PET-OMat-S (machine-learned potential) gives Sr$_{2}$BaSb$_{2}$ (Cmc2$_{1}$) an enthalpy of formation of -1.0 eV per atom.
rev-vdW-DF2 gives Sn$_{3}$MoSe$_{8}$ (P-3m1) an enthalpy of formation of -0.3 eV per atom.
LDA gives Zr$_{4}$CN (P2/c) an enthalpy of formation of -1.2 eV per atom.
PET-OMat-S (machine-learned potential) predicts that In$_{2}$SnSe$_{4}$ (I-4m2) has an enthalpy of formation of -0.4 eV per atom.
rev-vdW-DF2 predicts that Ti$_{2}$Si$_{4}$C$_{5}$ (R-3m) (remark: doubtful: it includes the strain energy of another functional's geometry) has an enthalpy of formation of -0.3 eV per atom.
PET-OMat-S (machine-learned potential) predicts that Ga$_{4}$Li$_{4}$SSe$_{7}$ (P3m1) (remark: doubtful: it includes the strain energy of another functional's geometry) has an enthalpy of formation of -0.5 eV per atom.
WC predicts that LaH$_{2}$F (P6/mmm) has an enthalpy of formation of -1.6 eV per atom.
r2SCAN+SOC predicts that Ti$_{3}$NbSi$_{3}$Ge (Pm) (remark: doubtful: it includes the strain energy of another functional's geometry) has an enthalpy of formation of -0.5 eV per atom.